Mg3Cu2In [P4/mmm], +1.5% biaxial strain in the (001) plane, other dimensions held by PET-MAD-S 1.6 (machine-learned potential) (remark: without LO-TO splitting) => highest zone-center phonon frequency 274 cm-1